Simulation summary

| Crystal | Symmetry | System | Functional | Remark | Co–Co distance for the most elongated neighbor pair under 8% biaxial strain [angstrom] | Co–Co distance for the most elongated neighbor pair under 10% biaxial strain [angstrom] | Co–Co distance for the most elongated neighbor pair under 11.4% biaxial strain [angstrom] | Co–Co distance for the most elongated neighbor pair under 12% biaxial strain [angstrom] | Co–Co distance for the most elongated neighbor pair under 13% biaxial strain [angstrom] | Co–Co distance for the most elongated neighbor pair under 14% biaxial strain [angstrom] |
|---|---|---|---|---|---|---|---|---|---|---|
| Co | P63/mmc | in biaxial tension in (10-10), equal strains in the plane, free along its normal | DFT (PBEsol) | past the first instability in PBEsol | 2.654 | 2.703 | 2.738 | 2.752 | 2.777 | 2.801 |